DFT results

We ran r2SCAN on an α-phase In2Se3 monolayer (in a form that is polar, but stacked as AbBaC, on the polar form's lattice) (remark: not checked against measurements) and found that its energy relative to the polar phase is 6.37 meV per 5-atom cell. When polar orthorhombic ZrO2 with Si substituting for 6.25% of the cations (in-plane cell vectors of the polar phase's (001) plane scaled by -3% biaxial strain, own orientation of lowest energy, one special quasi-random Zr30Si2O64 cell) is calculated with r2SCAN (remark: not checked against measurements), the energy relative to the polar o-phase (Pca2_1) film is -32.6 meV per formula unit. When the removal of one surface atom as ZnBr2(g) on rearranged OH-terminated amorphous InGaZnO4 with 6.9 OH/nm² replaced by Br (1.16 nm² supercell) is calculated with r²SCAN+rVV10 (remark: not checked against measurements; a rebuilt layer, which a real surface needn't reach; an upper bound; one patch of a glass that a learned potential made), the lowest-energy removal cost among the sites examined, any ligands taken off the surface is 2.74 eV. When molybdenum (space group Im-3m) (uniaxial strain ε_zz, z ⊥ (100), ε_xx = ε_yy = ε_xy = 0) is calculated with r2SCAN (remark: past the first instability in r2SCAN), the frequency of the softest non-translational phonon mode in a small supercell under 12% tensile strain (negative values denote imaginary modes) is -0.56 THz and the frequency of the softest non-translational phonon mode in a small supercell under 21% tensile strain (negative values denote imaginary modes) is -3.16 THz. When Al solute at the fcc Cu Σ3 (112)[1-10] STGB (occupying Cu lattice sites, 1.6 solutes per nm²) is calculated with LAK + Landauer transport (remark: the same calculation in r2SCAN missed its lab check on pure metals' clean boundaries; may not be converged), the Δγ_GB (specific resistance change from the clean GB) is 0.034 fΩ m², the specific resistance is 0.143 fΩ m², the mean probability of electron backscattering at the interface is 13.8 % and the specific Landauer conductance (per unit area) is 0.9696 ×10¹⁵ S/m². We ran harmonic transition-state theory on optB88-vdW//rev-vdW-DF2 on the reaction CH3CH(CH3)O* → CH3C(CH3)O* + H* on Si-terminated C49-TiSi2(021) (axes a < c < b) (remark: the same calculation in rev-vdW-DF2 missed its lab check on barriers; the surface itself rearranges) and found that its 300 °C reverse rate constant per site at unit coverages, log10(k/s⁻¹) is 4.4. We ran optB88-vdW//rev-vdW-DF2 on HCN* → CH* + N* on Ru(0001) precovered with 7.9 F/nm² (supercell area of 1.02 nm²) (remark: the same calculation in rev-vdW-DF2 missed its lab check on clean surfaces' barriers; the layer rearranges into a higher form than its reference, and a lower one may exist; the barrier may be too low, as DFT didn't follow the whole path) and found that its forward activation barrier from the adsorbed reactant is 0.89 eV, its transition-state energy relative to the separately adsorbed products is 2.13 eV and its ΔE_TS relative to the clean surface (gas-phase reference for both) is 0.98 eV. We ran PBEsol + Boltzmann transport with a constant mean free path on AgMgLa (space group P-62m) (r2SCAN lattice parameters and atomic positions) (remark: the same calculation in r2SCAN missed its lab check) and found that its n_H(295 K) from the magnitude of the mean Hall coefficient is 3.08 ×10²² cm⁻³ and its μ_H/λ at 295 K (mean free path λ in nm) is 1.20 cm²/(V s). When the sublimation Nb2Cl10(s) → Nb2Cl10(g) (molecular crystal, space group C2/m, 3 formula units per primitive cell) is calculated with rev-vdW-DF2 (remark: this method missed its lab check on differences between like compounds; this functional's sublimation energies depend on the pseudopotentials), the electronic sublimation energy (no vibrational corrections) is 123.3 kJ mol⁻¹, the subl. enthalpy (298 K) is 118.2 kJ mol⁻¹, the energy required to separate the crystal into isolated molecules frozen at their crystal geometry is 123.8 kJ mol⁻¹ and the single-molecule energy change on optimisation in vacuo from the solid-state geometry is -0.5 kJ mol⁻¹. We ran r2SCAN on a freestanding 1.11 nm thick membrane with (0001) surface orientation, made of molybdenum phosphide (space group P-6m2) (thickness 7 atomic layers, two Mo-terminated surfaces, T = 300 K, I ∥ [1-100]) (remark: not checked against measurements) and found that its ballistic Landauer conductance per width is 8.30 G₀/nm, its ballistic conductance per unit cross-sectional area is 0.578 ×10¹⁵ S/m², its (G_bal/A)/(G_bal/A)_bulk is 0.974 and its fraction of bulk conductivity at the same constant scattering time is 0.475. We ran DD-RSH-CAM on Ru on In's site in InAl7N8 (space group Cm) (an ordered alloy) and found that its E_ZPL (hole capture, initial charge 0) is 3.25 eV, its structural relaxation energy after a defect of charge 0 captures a hole is 0.75 eV, its average vibrational quantum for hole capture by a center of charge 0 is 84 meV, its HR factor S, lower limit (h⁺ capture, charge state 0) is 8.9, its classical hole capture barrier from the configuration coordinate diagram (initial charge 0) is 2.07 eV and its free-to-bound emission peak (radiative hole capture, initial q = 0) is 2.50 eV. When La replacing Ti (La_Ti) in rhombohedral BTO (space group R3m) is calculated with HSE06 (remark: not checked against measurements), the 300 K emission peak width (FWHM) for capture of a CBM electron by the 0 charge state is 0.70 eV. When the O-O pair (O_i–O_i) in α-aluminum oxide (space group R-3c) (charge +2, spin 1, about C1 symmetry, nucleus: O with 4 Al at 1.84 to 2.03 Å, 5.64 Å from the atom with the most spin) is calculated with HSE06, the smallest-magnitude principal value of the ¹⁷O hyperfine tensor is -3.65 MHz, the oxygen-17 hyperfine interaction tensor eigenvalue with the middle absolute value is -3.69 MHz, the largest-magnitude principal value of the ¹⁷O hyperfine tensor is -21.6 MHz and the core-polarisation term of the isotropic ¹⁷O HFCC is 4.78 MHz. When an unsupported (100) nanosheet comprising 6 cationic layers of orthorhombic Pca21-Hf0.5Zr0.5O2 (polar axis c, Hf and Zr in alternate planes, with 1 × (3 O replaced by 2 N) on each face per 26 Å² cell) is calculated with r²SCAN+rVV10 (remark: not checked against measurements), the average metal–nitrogen bond distance for N bonded to 4 cations at the negatively poled surface is 2.18 angstrom, the ⟨q_Bader⟩ of N bound to 4 cations at the P− face is -1.72 e, the average metal–oxygen bond distance for O bonded to 2 cations at the negatively poled surface is 2.01 angstrom and the ⟨q_Bader⟩ of O bound to 2 cations at the P− face is -1.29 e. We ran TASK on r²SCAN geometries on SiGe (F-43m) with C replacing 3.7% of the Ge atoms (8.7×10²⁰ cm⁻³) (ordered alloy, periodic dopants in charge state q = 0, undoped lattice parameters from r2SCAN, w/o SOC) (remark: not checked against measurements) and found that its relative conduction band velocity at E_F assuming one electron per dopant (doped over undoped, with the dopant-array band-folding correction) is 0.96, its fraction of spectral weight remaining in the unfolded conduction band at the one-electron-per-dopant filling level is 85 %, its C-derived fraction of the conduction band (CB) at the nominal Fermi level for one electron per impurity is 3.1 % and its CB weight on replaced host atom (undoped, at E_F for n = N_dopant) is 2.0 %. We ran r²SCAN+rVV10 on the reaction [C2H3O2]* + Mo(cht)(CO)3 → [C2H3O2]Mo(cht)(CO)2* + CO (Mo(cht)(CO)3 = tricarbonyl(cycloheptatriene)molybdenum) at a full inhibitor layer of acetic acid (bound by AcOH + OH* → C2H3O2* + H2O; 3.4 per nm²) on amorphous SiO2 surface with an OH density of 4.1 nm⁻² (surface cell area 1.45 nm²) (remark: an unconfirmed saddle; one patch of a glass that a learned potential made; the slab has a lower form) and found that its partial charge of the reacting O atom at the transition state from Bader analysis is -1.25 e, its partial charge of the reacting Mo atom at the transition state from Bader analysis is 1.44 e and its partial charge of the reacting C atom at the transition state from Bader analysis is 1.04 e. When SiH3/W(110), clean surface (intact molecule, surface coverage 0.88 nm^-2) is calculated with r²SCAN+rVV10 (remark: partly dissociated, with a bond stretched by over 18%), the shortest bond from adsorbate Si to surface W is 2.49 angstrom, the shortest bond from adsorbate H to surface W is 1.82 angstrom and the maximum change in Si–H bond length upon adsorption is 0.295 angstrom. When an O atom (bonded to H and P; donating an H bond to O; O-P 1.55 Å) of intact adsorbed BuPO3H2 on surface-hydroxylated m-HfO2(-111) (2.3 OH_t and 2.3 OH_br per nm²) (surface coverage 0.76 nm⁻²) is calculated with r²SCAN+rVV10 (remark: at best metastable, as a reacted form is lower), the O-H bond distance is 1.06 angstrom, the hydrogen-bond distance from the donated H to the O acceptor is 1.42 angstrom and the z − z(top heavy atom of the adsorbate-free surface) is 1.8 angstrom. When the reaction CH3CH* → CH3C* + H* on Al/Sc-terminated Al3Sc(111) is calculated with harmonic transition-state theory on optB88-vdW//rev-vdW-DF2 (remark: the same calculation in rev-vdW-DF2 missed its lab check on barriers), the log10 of the forward rate coefficient in s⁻¹ at 200 °C is 1.5, the log10 of the forward rate coefficient in s⁻¹ at 300 °C is 3.7, the log10 of the forward rate coefficient in s⁻¹ at 400 °C is 5.2 and the 300 °C reverse rate constant per site at unit coverages, log10(k/s⁻¹) is 6.7. We ran PBE0-D3(BJ)//ωB97X-D3(BJ) on the gas-phase reaction Hf(N(CH3)2)3Cp + SiH3NHSiH3 → Hf(N(SiH3)2)(N(CH3)2)3 + CpH (second reactant: a molecular model of an imide bridge; surface modeled: silicon nitride) (remark: not checked against measurements) and found that its 298 K reaction enthalpy is 45.5 kJ mol⁻¹. When a freestanding (011)-oriented nonpolar Pbcn ZrO2 thin film with a thickness of 8 cation layers (H2O adsorbed on both surfaces at 2 per 38 Å² each, indexed to lattice parameters 5.0, 5.6 and 5.2 Å) is calculated with LDA on r²SCAN+rVV10 geometries (remark: not checked against measurements), the ΔE_bulk of the parent phase relative to the m-phase (P21/c) is 198.1 meV per cation. When MoOCl adsorbed on Si-terminated hexagonal MoSi2(10-11) is calculated with rev-vdW-DF2 (remark: this method missed its lab check on binding energies), the Gibbs free energy change on adsorption (harmonic) at 200 °C and 10 Pa is -3.92 eV, the Gibbs free energy change on adsorption (harmonic) at 300 °C and 10 Pa is -3.62 eV and the Gibbs free energy change on adsorption (harmonic) at 400 °C and 10 Pa is -3.31 eV. When silicon (space group Fd-3m) (uniaxial tension along [111] superimposed on a constant hydrostatic pressure of 8 GPa, other stress components relaxed, stress and strain relative to the hydrostatic state) is calculated with PBEsol, the true tensile stress σ at ε = 1% is 1.92 GPa, the true tensile stress σ at ε = 2.5% is 4.77 GPa, the true tensile stress σ at ε = 5% is 9.46 GPa, the true tensile stress σ at ε = 7.5% is 13.8 GPa, the true tensile stress σ at ε = 10% is 17.9 GPa and the true tensile stress σ at ε = 12.5% is 21.5 GPa. When the gas-phase reaction NH3 + cyclo[OSiH2OSiH2OSiH2] → NH2SiH2OSiH2OSiH2OH (second reactant: a molecular model of a siloxane ring of three Si; surface modeled: silica) is calculated with ωB97M-V//ωB97X-D3(BJ), the Eckart tunnelling correction κ for the highest-energy TS at 100 °C is 1.1, the Eckart tunnelling correction κ for the highest-energy TS at 200 °C is 1, the Eckart tunnelling correction κ for the highest-energy TS at 300 °C is 1 and the Eckart tunnelling correction κ for the highest-energy TS at 400 °C is 1.